At the DFT-HSE06 level, KO2Sc (space group R-3m) shows a calculated least direct gap of 5.90 eV. At the DFT-HSE06 level, tetragonal arsenic pentoxide shows a calculated least direct gap of 3.72 eV, a calculated band gap with spin-orbit coupling of 3.72 eV, a density of 4.45 g/cm³ and an energy above competing phases of -130 meV/atom. In the lab, As2O5 (phase not stated) shows a density of 4.32 g/cm³ (amorphous powder).